DFT results

* Nb adatom on Al/Nb-terminated D022 Al3Nb(112), without surface reconstruction: r²SCAN (remark: not checked against measurements; its lowest form is Nb on Al's site plus Al adatom; a lower path may exist; uses lower magnetic states in which it wasn't relaxed) Vineyard prefactor for hopping across [11-1] 1.6 THz, ν_imag at the saddle point (magnitude), across [11-1] 1.8 THz
* Si vacancy on Pt-terminated I4/mmm Pt2Si(101), without reconstruction, thermodynamically most stable termination: r²SCAN (remark: not checked against measurements; a lower path may exist; this ideal face wouldn't be stable in equilibrium) Vineyard prefactor for hopping across [010] 96 THz, ν_imag at the saddle point (magnitude), across [010] 3.6 THz
* Li adatom on Li-terminated L12 Al3Li(100), surface atoms repositioned to the most stable arrangement identified in the cell of the ideal termination: r²SCAN (remark: not checked against measurements; this form of the face wouldn't be stable in equilibrium) ν* (Vineyard) 7.6 THz, magnitude of the imaginary frequency at the transition state 3.2 THz
* the Al vacancy on Al-terminated D023 Al3Zr(110), ideal cut, lowest-energy termination: r²SCAN (remark: not checked against measurements) Vineyard prefactor for hopping across [-110] 12 THz, ν_imag at the saddle point (magnitude), across [-110] 2.1 THz
* Ni vacancy on Ni/Si-terminated fluorite NiSi2(110), without surface reconstruction: r²SCAN (remark: not checked against measurements; its lowest form is Si vacancy plus Si on Ni's site; a lower path may exist; this ideal face wouldn't be stable in equilibrium) ν0 along [-110] from the Vineyard formula 66 THz, magnitude of the imaginary mode frequency at the saddle point for the hop along [-110] 3.0 THz